Simulation summary

| formula | space group | system | functional | result |
|---|---|---|---|---|
| BiSbS3 | - | Pb_{Bi} defect in a sheet, 1/4 substitution | HSEsol | workfunction 6.3 eV |
| Ge3Si | P63mc | (10-10) surface, 7.0 Å film, hydrogen-capped | r2SCAN+rVV10 | theoretical minimum vertical band gap 1.294 eV |
| dihafnium silicide | - | thin (101)-oriented layer, roughly 10 Å in thickness, outermost Si sites occupied by Al | LDA | electronic DOS in a window of about ±0.2 eV centered on the Fermi energy 0.812 states/eV per atom |
| M-type lutetium tantalate | - | Ca_{Lu} defect, 1/4 substitution | PBE | lattice parameter a 7.024 Å; b-axis lattice constant 10.93 Å; cell length c 5.073 Å; average distance from the dopant site to its 8 nearest neighbors 2.423 Å; per-atom volume change ΔV/V_0 1.956 % |